Computed values

TiTa$_6$C$_3$S$_6$ (space group No. 12) | r2SCAN | E$_f$: -1.12 eV/atom